Simulation summary

Compound; Space group; Case; Theory; Result
Ba3SiO5; I4/mcm; Ge substituting for O (next to 6 Ba), 1 in 20; r2SCAN meta-GGA; net spin moment of the cell 2 μB
orthorhombic niobium vanadium molybdenum boride (NbVMo2B4); Amm2; C substituting for B (site 1 of 3), sublattice concentration 1/12; r2SCAN meta-GGA; substitution energy 1.99 eV